Computed values

Crystal & Symmetry & System & expt. & Functional & Remark & Surface energy γ [J/m2] \\
\hline
(11$\bar{2}$0)-oriented MgZr surface & R$\bar{3}$m & thickness t = 10.6 Å & - & WC & doubtful: it includes the strain energy of another functional's geometry & 1.44 \\
(0001)-oriented hcp elemental lithium surface & - & thickness t = 10.2 Å & - & GGA-PBEsol & doubtful: it includes the strain energy of another functional's geometry & 0.55 \\
Cd3ZnSe2Te2 & Cm & (010) surface, 6.6 Å film & - & GGA-PBE & - & 0.23 \\
diniobium pentoxide (Nb$_{2}$O$_{5}$) & Pmmn & (010) slab, thickness t = 6.4 Å & - & GGA-PBEsol & - & 0.75 \\
W2MoSi6 & C2/m & (100) surface, 11.8 Å film & - & PET-MAD-S 1.6 (machine-learned potential) & - & 2.17 \\
(110)-oriented rock salt lithium chloride surface & Fm$\bar{3}$m & thickness t = 9.0 Å & - & MS2 & doubtful: it includes the strain energy of another functional's geometry & 0.38 \\
(110)-oriented rock salt strontium monosulfide surface & Fm$\bar{3}$m & thickness t = 16.9 Å & - & GGA-PBE & - & 0.82 \\
(110)-oriented B1 scandium monoantimonide surface & - & thickness t = 10.2 Å & - & GGA-PBEsol & doubtful: it includes the strain energy of another functional's geometry & 1.19 \\
gallium monophosphide (GaP) & - & (110) slab, thickness t = 9.6 Å & surface energy = 1.9 J/m² (zinc-blende, (110) face) & GGA-PBEsol & - & 0.89 \\
(110)-oriented PdNiGeSi surface & Pmm2 & thickness t = 7.0 Å & - & MACE-MPA-0 (machine-learned potential) & - & 0.74 \\
Ge2STe & Cm & (010) surface, 4.0 Å film & - & PET-OMat-S (machine-learned potential) & - & 0.18 \\
potassium bismuthate (KBiO$_{3}$) & R$\bar{3}$c & (11$\bar{2}$0) slab, thickness t = 9.1 Å & - & PET-OMat-S (machine-learned potential) & - & 0.63 \\